{"compound": "Al2AsInP2", "space_group": "P3m1", "method": "DFT-PBEsol", "average electron effective mass [mₑ]": 0.34}